First-principles data

We ran PBEsol on the Au_i defect in Ge (q = +1) and found that its Au–Ge distance to the 6 nearest Ge neighbors is 2.55 angstrom.